{"compound": "Ta5W4Ru", "system": "(110) slab, about 9 Å thick, with Ni for the outermost Ru", "method": "vdW-DF2", "theoretical band gap Eg [eV]": 0.00}
{"compound": "δ-Pd2Al3", "space_group": "No. 164", "system": "substitutional lead on the aluminum site (Pb(Al)) (11-fold site), 1 in 27", "method": "PBEsol", "substitution energy [eV]": 1.60}
{"compound": "Mg3BN3", "space_group": "No. 123", "method": "mTASK", "electron effective mass [m_0]": 0.34}
{"compound": "Y3PdAl5", "space_group": "No. 189", "system": "(10-10) facet, 12.1 Å film", "method": "MACE-MPA-0 (machine-learned potential)", "surface energy γ [J/m^2]": 1.25}